DFT results

PbFCl-type NdSF / r2SCAN / shear modulus G 54.7 GPa / E 140 GPa / Poisson ratio 0.28 / calculated density 6.01 g/cm³ / K 107 GPa / universal anisotropic index 0.13 [experimental value: density 6.1 g/cm³ (tetragonal PbFCl type, 298 K, directly measured, not X-ray)]
Hf₃NbC₂N₂ in R3̄m / r2SCAN / elastic constant C11 519 GPa / elastic constant C12 132 GPa / elastic constant C13 164 GPa / elastic constant C33 493 GPa / elastic constant C44 207 GPa / elastic constant C14 -28.5 GPa
Cu₂GaAlSe₄ in I4̄ / r2SCAN / non-SOC r2SCAN band gap 0.99 eV [experimental value: CuAl0.5Ga0.5Se2 (alloy): band gap 2.21 eV (single crystal, 10 K, from A exciton series, wavelength-modulated reflectivity)]
C₁₄H₁₆N₁₀O₈S₂ in P1̄ / r2SCAN+rVV10 / minimum O–S interatomic distance 1.53 Å